Calculated properties

Pb3Si5 (R3m) by PBEsol (remark: doubtful: it includes the strain energy of another functional's geometry) -> formation energy 0.4 eV/atom
Cu3Al5 (Pmm2), -2.25% strain along the [001] axis, no transverse cell relaxation by PBE+D3(BJ) -> density of states within about 0.2 eV of the Fermi level 0.333 states/eV per atom